DFT results

compound; symmetry; theory; remark; highest phonon wavenumber at q = 0 (without LO–TO splitting) [cm⁻¹]
PdAgSrF6; P-31c, No. 163; DFT (r2SCAN); "has imaginary modes; without LO-TO splitting"; 436